DFT results

Crystal & Symmetry & System & Method & Minimum Cu–Cu nearest-neighbor distance [Å] & d$_{min}$(Cu–Co) [Å] & d$_{min}$(Cu–Si) [Å] & Minimum Co–Co nearest-neighbor distance [Å] & d$_{min}$(Co–Si) [Å] & Minimum Si–Si nearest-neighbor distance [Å] \\
\hline
CoSi2 & Fm-3m & randomly placed Cu atoms on Co sites, 12.1 per 100 lattice sites, or 36% of the Co sites & PBEsol & 3.77 & 3.75 & 2.32 & 3.77 & 2.24 & 2.56 \\